the gas-phase dissociative electron attachment e⁻ + SnF4(OMe2) → SnF3(OMe2)⁻ (as loosely held pieces) + F was studied in PBE0-D3(BJ)//ωB97X-D3(BJ) (remark: not checked against measurements), where its thermodynamic energy threshold E_thr at 0 K equals 0.87 eV.
the dissociation of an isolated AgF₂ molecule into AgF and F⁻ upon capture of a free electron was studied in B2GP-PLYP-D3(BJ)//ωB97X-D3(BJ) (remark: not checked against measurements), where its thermodynamic energy threshold E_thr at 0 K equals -1.50 eV.
Within B2GP-PLYP-D3(BJ)//ωB97X-D3(BJ), the gas-phase dissociative electron attachment e⁻ + ZnMeEt → ZnEt⁻ + CH3 (remark: not checked against measurements) is found to have a thermodynamic energy threshold E_thr at 0 K of 2.29 eV.
the gas-phase ion-pair formation e⁻ + BMeCl → BMe⁺ + Cl⁻ + e⁻ was studied in CCSD(T)//ωB97X-D3(BJ) (remark: not checked against measurements), where its thermodynamic energy threshold E_thr at 0 K equals 9.27 eV.
Within r²SCAN-D4//ωB97X-D3(BJ), the dissociative (e,2e) reaction of gas-phase GeHF₂ leading to neutral GeHF and the F⁺ ion (remark: not checked against measurements) is found to have a thermodynamic energy threshold E_thr at 0 K of 21.57 eV.
Within B2GP-PLYP-D3(BJ)//ωB97X-D3(BJ), the gas-phase dissociative ionization e⁻ + Hf(OMe)4(PH3) → Hf(OMe)3(PH3) + OCH3⁺ (rearranged) + 2 e⁻ (remark: not checked against measurements) is found to have a thermodynamic energy threshold E_thr at 0 K of 12.27 eV.
Within r²SCAN-D4//ωB97X-D3(BJ), the gas-phase dissociative ionization e⁻ + nBuOH → nBu + OH⁺ + 2 e⁻ (parent molecule: 1-butanol) is found to have a thermodynamic energy threshold E_thr at 0 K of 16.68 eV.
Within ωB97M-V//ωB97X-D3(BJ), the gas-phase dissociative electron attachment e⁻ + NiCpH → NiH⁻ + Cp (remark: not checked against measurements; a ground state's spin is unsure) is found to have a thermodynamic energy threshold E_thr at 0 K of 2.37 eV.
Within B2GP-PLYP-D3(BJ)//ωB97X-D3(BJ), the gas-phase dissociative electron attachment e⁻ + BMe2F → BMe2 + F⁻ (remark: not checked against measurements) is found to have a thermodynamic energy threshold E_thr at 0 K of 3.90 eV.
Within PBE0-D3(BJ)//ωB97X-D3(BJ), the gas-phase dissociative electron attachment e⁻ + Mg(OEt)2 → Mg(OEt) + OEt⁻ (remark: not checked against measurements) is found to have a thermodynamic energy threshold E_thr at 0 K of 2.25 eV.
the gas-phase dissociative ionization e⁻ + Mo(NtBu)Cl2 → Mo(NtBu)Cl⁺ + Cl + 2 e⁻ was studied in r²SCAN-D4//ωB97X-D3(BJ) (remark: not checked against measurements), where its thermodynamic energy threshold E_thr at 0 K equals 11.55 eV.
the gas-phase dissociative ionization e⁻ + HfMe(OMe) → Hf(OMe)⁺ + CH3 + 2 e⁻ was studied in CCSD(T)//ωB97X-D3(BJ) (remark: not checked against measurements; spin-contaminated), where its thermodynamic energy threshold E_thr at 0 K equals 9.07 eV.
Within ωB97M-V//ωB97X-D3(BJ), the gas-phase dissociative ionization e⁻ + ScH(vinyl)2 → Sc(vinyl)2 + H⁺ + 2 e⁻ (remark: not checked against measurements) is found to have a thermodynamic energy threshold E_thr at 0 K of 16.66 eV.
the gas-phase electron-impact dissociative ionization e + SnH₃I → SnH₂I⁺ + H + 2e was studied in ωB97M-V//ωB97X-D3(BJ) (remark: not checked against measurements), where its thermodynamic energy threshold E_thr at 0 K equals 10.64 eV.
Within r²SCAN-D4//ωB97X-D3(BJ), the gas-phase ion-pair formation e⁻ + AlH2(iPr) → AlH2⁻ + iPr⁺ + e⁻ (remark: not checked against measurements) is found to have a thermodynamic energy threshold E_thr at 0 K of 9.17 eV.
Within r²SCAN-D4//ωB97X-D3(BJ), the H⁻ + AlH(AsH₃)⁺ ion-pair channel of gas-phase AlH₂(AsH₃) under electron impact (remark: not checked against measurements) is found to have a thermodynamic energy threshold E_thr at 0 K of 8.72 eV.
Within ωB97M-V//ωB97X-D3(BJ), the dissociative (e,2e) reaction of gas-phase CH₂FCl leading to neutral CH₂F and the Cl⁺ ion is found to have a thermodynamic energy threshold E_thr at 0 K of 16.61 eV.
the gas-phase ion-pair formation e⁻ + NEt3 → CH3CHN(CH2CH3)2⁺ + H⁻ + e⁻ (parent molecule: triethylamine) was studied in CCSD(T)//ωB97X-D3(BJ) (remark: not checked against measurements), where its thermodynamic energy threshold E_thr at 0 K equals 7.97 eV.
the dissociation of an isolated Zr(O)H molecule into ZrH and O⁻ upon capture of a free electron was studied in r²SCAN-D4//ωB97X-D3(BJ) (remark: not checked against measurements; a ground state's spin is unsure), where its thermodynamic energy threshold E_thr at 0 K equals 6.38 eV.
Within r²SCAN-D4//ωB97X-D3(BJ), the dissociative (e,2e) reaction of gas-phase ReO₃Br leading to neutral ReO₃ and the Br⁺ ion (remark: not checked against measurements) is found to have a thermodynamic energy threshold E_thr at 0 K of 15.62 eV.
ZrClI⁻ formation by electron attachment to gas-phase ZrCl₂I with loss of a neutral chlorine atom was studied in B2GP-PLYP-D3(BJ)//ωB97X-D3(BJ) (remark: not checked against measurements; a ground state's spin is unsure), where its thermodynamic energy threshold E_thr at 0 K equals 3.73 eV.
Within PBE0-D3(BJ)//ωB97X-D3(BJ), H⁺ ejection from gaseous CF₃CH=CHF under electron impact (products: CF₃CHCF + H⁺ + 2 e⁻) (parent molecule: (E)-1,3,3,3-tetrafluoropropene) is found to have a thermodynamic energy threshold E_thr at 0 K of 18.32 eV.
the gas-phase dissociative ionization e⁻ + MoCl4(OiPr) → MoCl4⁺ + OiPr + 2 e⁻ was studied in r²SCAN-D4//ωB97X-D3(BJ) (remark: not checked against measurements), where its thermodynamic energy threshold E_thr at 0 K equals 11.08 eV.
the gas-phase dissociative ionization e⁻ + RuMe(CO) → RuMe⁺ + CO + 2 e⁻ was studied in r²SCAN-D4//ωB97X-D3(BJ) (remark: not checked against measurements; a ground state's spin is unsure), where its thermodynamic energy threshold E_thr at 0 K equals 9.91 eV.
the gas-phase dissociative electron attachment e⁻ + InMeCl → InMe + Cl⁻ was studied in ωB97M-V//ωB97X-D3(BJ) (remark: not checked against measurements), where its thermodynamic energy threshold E_thr at 0 K equals -0.81 eV.
Within ωB97M-V//ωB97X-D3(BJ), P(SiH₃)⁻ formation by electron attachment to gas-phase PH(SiH₃) with loss of a neutral hydrogen atom (remark: not checked against measurements) is found to have a thermodynamic energy threshold E_thr at 0 K of 1.62 eV.
Within ωB97M-V//ωB97X-D3(BJ), the dissociative (e,2e) reaction of gas-phase CF₂BrI leading to neutral CF₂I and the Br⁺ ion is found to have a thermodynamic energy threshold E_thr at 0 K of 14.37 eV.
Within PBE0-D3(BJ)//ωB97X-D3(BJ), Br⁻ formation from gas-phase CoBr by electron attachment with loss of atomic Co (remark: not checked against measurements; the double hybrid and the other functionals disagree) is found to have a thermodynamic energy threshold E_thr at 0 K of 0.13 eV.
the gas-phase dissociative electron attachment e⁻ + AuCl → Au + Cl⁻ was studied in PBE0-D3(BJ)//ωB97X-D3(BJ) (remark: not checked against measurements), where its thermodynamic energy threshold E_thr at 0 K equals -0.61 eV.
Within ωB97M-V//ωB97X-D3(BJ), the gas-phase dissociative electron attachment e⁻ + Et2S2 → CH3CHSSCH2CH3 + H⁻ (parent molecule: diethyl disulfide) (remark: not checked against measurements) is found to have a thermodynamic energy threshold E_thr at 0 K of 3.21 eV.
Within r²SCAN-D4//ωB97X-D3(BJ), the gas-phase electron-impact dissociative ionization e + HNSi → NH⁺ + Si + 2e (parent molecule: iminosilylene) (remark: not checked against measurements; a ground state's spin is unsure) is found to have a thermodynamic energy threshold E_thr at 0 K of 19.94 eV.
the dissociation of an isolated GeCl₂Br₂ molecule into GeCl₂Br and Br⁻ upon capture of a free electron was studied in PBE0-D3(BJ)//ωB97X-D3(BJ) (remark: not checked against measurements), where its thermodynamic energy threshold E_thr at 0 K equals -0.16 eV.